polar o-phase ZrO2 (Pca21, No. 29) with Se at an anion-site fraction of 3.12%, mechanically free, Zr32O62Se2 cell, homogeneous polarization reversal along the pathway through the tetragonal polymorph / LDA (remark: not checked against measurements; the tetragonal structure is no minimum here, so the path may pass by others) / end-point energy difference of the switching path (final minus initial) at fixed dopant arrangement: 0.0 meV per formula unit / Ps = ΔP/2 along the c axis: 64.9 μC/cm²
Pca2₁ HfO2 with 3.12% La on cation sites and 1.56% H on anion sites, stress-free cell, one SQS of composition Hf31LaO63H, uniform +P to -P reversal, polar ↔ spacer layers / GGA-PBEsol (remark: not checked against measurements) / end-point energy difference of the switching path (final minus initial) at fixed dopant arrangement: 14.3 meV per formula unit / Ps = ΔP/2 along the c axis: 52.4 μC/cm²
polar orthorhombic (Pca21) HfO2 with Gd on 12.5% of the cation sites and F on 6.25% of the anion sites, stress-free, one quasi-random Hf28Gd4O60F4 cell, uniform polarization reversal with the polar and spacer layers swapping roles / r²SCAN (remark: not checked against measurements) / end-point energy difference of the switching path (final minus initial) at fixed dopant arrangement: 69.8 meV per formula unit / Ps = ΔP/2 along the c axis: 46.9 μC/cm²
polar Pca2₁ phase of Hf0.5Zr0.5O2 with 12.5 cat.% La and 6.25 cat.% Mo, unstressed, one Hf13Zr13La4Mo2O64 SQS, uniform polarization inversion, polar → tetragonal → reversed polar / LDA (remark: not checked against measurements) / end-point energy difference of the switching path (final minus initial) at fixed dopant arrangement: 1.6 meV per formula unit / Ps = ΔP/2 along the c axis: 44.6 μC/cm²
polar o-phase Hf0.5Zr0.5O2 (Pca21, No. 29) with S at an anion-site fraction of 6.25%, unstressed, one Hf16Zr16O60S4 SQS, uniform polarization inversion, polar → tetragonal → reversed polar / GGA-PBEsol (remark: not checked against measurements; the tetragonal structure is no minimum here, so the path may pass by others) / end-point energy difference of the switching path (final minus initial) at fixed dopant arrangement: 0.3 meV per formula unit / Ps = ΔP/2 along the c axis: 65.7 μC/cm²
Pca2₁ Hf0.5Zr0.5O2 with 6.25% Al on cation sites and 3.12% F on anion sites, stress-free cell, one SQS of composition Hf15Zr15Al2O62F2, uniform +P to -P reversal, polar ↔ spacer layers / LDA (remark: not checked against measurements) / end-point energy difference of the switching path (final minus initial) at fixed dopant arrangement: 30.0 meV per formula unit / Ps = ΔP/2 along the c axis: 49.0 μC/cm²